DFT results

Rb3CrTe4 (space group I-43m) / SOGGA / magnetic moment: 0.12 μ_B/atom